Simulation summary

Ca5Ga6O14 in Cmc21, #36, As(i)
functional: r2SCAN, against HSE06's band edges
donor ionization energy: 1.66 eV
EA − EV: 3.25 eV
min(ET − EV, EC − ET) for the deepest defect level: 2.10 eV